Calculated properties

Compound & Space group & Case & Theory & Remark & Result \\
\hline
CsGeBr$_2$Cl & Cm, monoclinic & (010) surface plane, 12.0 Å thick layer & HSE06@PBE & - & electron affinity χ 2.80 eV \\
HfZr3C4 & Pm-3m & neutral Zr vacancy, 32-atom cell, from the pure elements & PET-MAD-S 1.6 (machine-learned potential) & - & formation enthalpy 9.04 eV \\
Cu$_7$AgO$_4$ & P2/m, monoclinic & point defect Cl$_\text{O}$ (4-fold site), 1/8 substitution & GGA-PBEsol & - & substitution energy E$_{sub}$ 1.90 eV \\
phi-AgIn2 & I4/mcm & (101) surface, 4.4 Å film & r²SCAN & - & work function Φ 4.12 eV \\
NiPd$_2$Co & Pmm2, orthorhombic & (110) surface plane, 8.5 Å thick layer & WC & - & density of states N(E) averaged over approximately E$_F$ ± 0.2 eV 1.187 states/eV per atom; degree of spin polarisation around E$_F$ -73.47 %; max. atomic spin moment m$_s$ 2.042 Bohr magnetons \\
TaWN2 & P3m1 & - & LDA & - & heat of formation -0.70 eV/atom \\
InSb$_2$Se$_4$Br & C2/m, monoclinic & nanosheet, 1-layer slab & PBE+D3(BJ) & - & E$_{vac}$ − E$_{VBM}$ 5.59 eV \\
NbTiGeSi$_3$ & C2, monoclinic & (100) surface plane, 6.3 Å thick layer & r²SCAN & - & average nearest-neighbor distance ⟨d$_{NN}$⟩ 2.559 Å; height difference between the highest and lowest nuclei in the film 4.448 Å; shortest interatomic distance 2.518 Å \\
InGaAlP3 & P3m1 & (11-20) surface, 6.0 Å film & PET-OMat-S (machine-learned potential) & - & E$_{surf}$ 0.72 J m-2 \\
PtCu$_3$ & Pm-3m, cubic & point defect Rh$_\text{Cu}$, 1/24 substitution & GGA-PBE & - & unit cell dimension a 3.736 Å; average distance from the dopant site to its 12 nearest neighbors 2.661 Å; lattice volume change on a per-atom basis 0.666 % \\
ScSb$_3$Te$_6$ & Cm, monoclinic & neutral point defect Va$_\text{Te}$ (site 3 of 6), 30-atom supercell, referenced to the pure elements & LDA & doubtful: it includes the strain energy of another functional's geometry & formation enthalpy 3.20 eV \\
Sb$_2$SeTe$_2$ & Pm, monoclinic & nanosheet, 2 layers thick & MACE-MPA-0+D3(BJ) (machine-learned potential) & - & cleavage energy 0.46 J m-2 \\